beta-Ga2O3 (C2/m), Si on Ga's site next to a vacancy of Ga, charge -1, spin 1/2, on the Ga site with 4 O at a mean 1.84 Å and the Ga site with 4 O at a mean 1.84 Å, about Cs symmetry, nucleus: Ga with 4 O at 1.83 to 1.87 Å, 4.14 Å from the atom with the most spin, mean of 2 alike / DD-PBE0 on HSE06 geometries (remark: this charge is never the stable one; the isotropic part lacks core polarization) / isotropic hyperfine parameter a(⁶⁹Ga): -5.01 MHz / anisotropic part (A∥ − a_iso)/2 of the ⁶⁹Ga hyperfine interaction: 0.71 MHz
O_i in a-In-Ga-Zn-O (In:Ga:Zn = 4:1:1), site whose q = 0 optimized structure is a peroxide, cation distances 2.12 and 2.29 Å (both In) for one O, 2.07 Å (Ga), 2.17 Å (In) and 2.49 Å (In) for the other / HSE06 (remark: a learned potential made the glass; not checked against measurements, and a related check on crystals missed; the RPA puts such levels lower in energy; one site in one model; includes a lasting rearrangement of the glass) / trap depth E_c − E_t (0/2-): 0.82 eV
gas-phase dissociative ionization e⁻ + MgEt(OH) → Mg(OH)⁺ + C2H5 + 2 e⁻ / ωB97M-V//ωB97X-D3(BJ) (remark: not checked against measurements) / thermodynamic threshold energy at 0 K: 9.84 eV
rock-salt TiN, H_{i} migration, path: the lowest for long-range travel / PBEsol (remark: a rival form or path lies close; not checked against measurements) / migration barrier at a hydrostatic volumetric strain of -1.5%: 0.325 eV / migration barrier at a hydrostatic volumetric strain of +1.5%: 0.320 eV / migration energy at -2% biaxial strain in the (001) plane: 0.330 eV / migration energy at +2% biaxial strain in the (001) plane: 0.317 eV / migration barrier E_m, uniaxially stressed along [100] to -1% strain: 0.323 eV / migration barrier E_m, uniaxially stressed along [100] to +1% strain: 0.321 eV
a-SiO2 with an OH site density of 4.1 sites/nm², reaction O-H* + Ru(EtCp)(NC4H4) → O-Ru(EtCp)* + pyrrole (Ru(EtCp)(NC4H4) = (ethylcyclopentadienyl)(pyrrolyl)ruthenium) at a full inhibitor layer of bis(dimethylamino)dimethylsilane (bound by SiMe2(NMe2)2 + H* → SiC4H12N* + C2H7N; 2.1 per nm²), 1.45 nm² supercell, gas pressure 10 Pa / transition-state theory on ωB97M-V//r2SCAN+rVV10 (remark: not checked against measurements; one patch of a glass that a learned potential made; the slab has a lower form; with estimated vibrations) / E_a for desorption of the gaseous product (Arrhenius, 250 °C): 0.85 eV / log10 of the first-order rate constant for desorption of the gaseous product in s⁻¹ at 250 °C: 9.5
amorphous In-Ga-Zn oxide (In:Ga:Zn = 2:1:2), O atom (bonded to 1 In and 2 Ga at 1.81 to 2.08 Å), defect-free, quenched sample 3 / r2SCAN (remark: such values missed their lab check; a learned potential made the glass) / oxygen-17 quadrupolar coupling C_Q: 5.23 MHz / electric field gradient asymmetry parameter: 0.59
dissociation of adsorbed SiH3 into adsorbed SiH2 and H on Ir(111) / harmonic transition-state theory on rev-vdW-DF2 (remark: this method missed its lab check on barriers; no saddle was found on the path) / log10 of the forward rate constant in s⁻¹ at 200 °C: 13.0 / log10 of the forward rate constant in s⁻¹ at 300 °C: 13.1 / log10 of the forward rate constant in s⁻¹ at 400 °C: 13.1 / log10 of the reverse rate coefficient in s⁻¹ per surface site at 300 °C, for unit coverages of the reacting species: 4.4
N on O's site in amorphous InGaZnO4 of low density (5.24 g/cm³), at an O site originally bonded to Ga at 1.82 Å, Zn at 1.90 Å, In at 2.11 Å, Fermi level at the conduction band minimum, against ½N2 and ½O2 / HSE06 (relaxed in HSE06) (remark: a learned potential made the glass; not checked against measurements, and a related check on crystals missed; one site in one model; includes a lasting rearrangement of the glass) / energy of formation for charge state -1: 3.74 eV
gaseous SbO2Br, name: bromodioxoantimony / ωB97M-V without VV10//ωB97X-D3(BJ) / μ: 2.13 D
crystalline NiCl2 (R-3m), etch reaction NiCl2(s) + CNCH3(g) → NiCl2(CNCH3)(g) / rev-vdW-DF2//r2SCAN+rVV10 (remark: only r2SCAN+rVV10 has a lab check's verdict; another spin state is close in energy) / overall reaction energy per removed atom: 0.76 eV
F_O defect in a-In-Ga-Zn-O with a cation ratio of In:Ga:Zn = 5:1:3, first coordination shell of the O site before defect formation: Ga 1.92 Å, Zn 2.14 Å, In 2.26 Å, In 2.28 Å / HISS (remark: a learned potential made the glass; not checked against measurements; one site in one model) / trap depth E_c − E_t (+/-): -0.42 eV
amorphous In-Ga oxide (In:Ga = 1:5), In atom (bonded to 6 O; 3.97 Å from the defect) at an O vacancy (charge 0; the missing O was bonded to 3 Ga; nearest metals Ga at 1.4 Å, Ga at 1.5 Å, Ga at 2.3 Å, Ga at 2.7 Å and Ga at 3.4 Å) / r2SCAN (remark: such values missed their lab check, which had only other elements; a learned potential made the glass; includes a lasting rearrangement of the glass) / ¹¹⁵In NQCC (C_Q): -156 MHz / electric field gradient asymmetry parameter: 0.60
HfO2 (amorphous, 6.7 surface OH per nm²), surface Hf atom (bonded to 6 O, and to O of the adsorbate; 3.3 Å below the adsorbate-free surface's top heavy atom) beside intact adsorbed CF3COOH, at a coverage of 0.84/nm² / HSE06 ΔSCF on r2SCAN+rVV10 geometries (remark: its lab check passed, but had no case like this; one small patch, and a learned potential made the glass; its calibration, in a metal, may not carry over; at best metastable, as a reacted form is lower; a bond of the surface opens; less sure for a transition metal in a compound) / Hf 4f7/2 XPS binding energy referred to the vacuum level of the surface before adsorption and calibrated to a single measured peak: 20.68 eV
amorphous Si3N4 with 4.3 NH2 and 4.3 NH per nm², reaction N-H* + WCl5 → N-WCl4* + HCl, 1.16 nm² cell / HSE06-D3(BJ)//r2SCAN+rVV10 (remark: r2SCAN+rVV10 missed its lab check on barriers; its edge-sharing tetrahedra may be unusually reactive; one patch of a glass that a learned potential made; other bonds change too; the slab has a lower form) / TS energy relative to separated reactants: -1.77 eV
diffusion of the Si self-interstitial along the (103)[010] symmetric tilt grain boundary in C11b MoSi2 / RPBE (remark: not checked against measurements) / ΔE_m ([010]): 0.46 eV / ΔE_m ([-301]): 1.68 eV / lowest-direction migration energy relative to bulk: 0.08 eV / migration barrier in the easiest direction minus the bulk's, plus the segregation energy: -0.70 eV
P6_3mc ZnO with a substitutional Ta_Zn concentration of 8.8×10²⁰ cm⁻³ (2.08% of Zn sites), periodic dopant array, charge state q = 0, cell fixed to the undoped r2SCAN lattice, local symmetry 3m, no SOC / LAK on r2SCAN geometries (remark: the same calculation in HSE06 missed its lab check) / Fermi level position with respect to the valence band edge (E_F − E_v): 2.689 eV / absorption-edge blueshift: 1.342 eV / m*_opt (electrons): 0.510 m_e / intraband plasma frequency: 1.54 eV
the gas-phase dissociative electron attachment e⁻ + PdCp(OH) → Pd(OH)⁻ + Cp / PBE0-D3(BJ)//ωB97X-D3(BJ) (remark: not checked against measurements; a ground state's spin is unsure) / thermodynamic threshold energy at 0 K: 1.03 eV
Ru (P6_3/mmc), pair of Ti atoms, each substituting for Ru,, cell with 96 lattice sites, actual separation 4.19 Å, nominal site separation 4.27 Å, 3 mutual host neighbours / r2SCAN / excess relaxation volume of the pair over the two separated defects combined: 0.2 Å3 / greatest distance moved by a host atom: 0.04 Å / net Bader charge of titanium: 1.42 e / minimum Ti-Ru distance: 2.64 Å / Ti off-site displacement: 0.04 Å
zincblende GaN with 33.3% La cation substitution, fully relaxed Ga32La16N48 supercell, one special quasi-random structure / r2SCAN (remark: not checked against measurements) / unit-cell parameter a: 4.839 Å
the gas-phase dissociative ionization e⁻ + WOI → WO + I⁺ + 2 e⁻ / ωB97M-V//ωB97X-D3(BJ) (remark: not checked against measurements; includes a large, rough spin-orbit shift; a ground state's spin is unsure) / thermodynamic threshold energy at 0 K: 13.26 eV
Al(N(CH3)2)(C2H5)2 adsorbed on Al-terminated Al3Ta(110) / rev-vdW-DF2 (remark: some starts fell apart, so it may be short-lived) / shortest adsorbate-surface Al-Al bond length: 2.62 Å / shortest Al-Ta distance (adsorbate Al, surface Ta): 2.92 Å / shortest C-Al distance (adsorbate C, surface Al): 2.27 Å / shortest N-Al distance (adsorbate N, surface Al): 2.00 Å / max. Al-C bond length (adsorbate): 2.20 Å / length of the longest C-C bond within the adsorbed species: 1.54 Å
4H-SiC, Cr at the Si position, quasi-cubic Si site, spin moment 2 μB in charge state 0 and 3 μB in charge state -1 / HSE06 (remark: such energies were too low in their lab check) / photon energy of vertical emission on electron capture at charge 0, if radiative: 0.39 eV / E_abs for electron photoemission to the conduction band from q = -1 (vertical): 1.18 eV / E_em^vert (h⁺ capture, initial q = -1): 1.96 eV / vertical photoionisation energy for hole release from charge state 0: 2.75 eV
wurtzite ZnO, N at the O position paired with a missing O atom, ground-state structure at each charge state q / DD-r2SCAN (remark: not checked against measurements) / lowest diagonal component of the elastic dipole tensor in its principal axes, for charge state +2 and a Fermi level at the valence band edge (positive if it swells the crystal): 13.1 eV / middle eigenvalue of the elastic dipole tensor, charge state +2, E_F at the valence band maximum (positive for lattice expansion): 13.2 eV / P_max(q = +2, E_F = E_VBM), largest eigenvalue of the elastic dipole tensor (positive = expansion): 17.7 eV
a parallel bilayer of MoSi2N4 in AbBcBbA BcCaCcB stacking, sites lettered from the bottom, anions in capitals, doped by two symmetric gates, carriers at 300 K, atoms held fixed, steps are vacuum above minus below, each extrapolated to the plane midway between the outermost atoms / LDA (remark: the same calculation in r2SCAN+rVV10 missed its lab check) / potential step ΔV at 3×10¹³ cm⁻² electron doping: 19.5 mV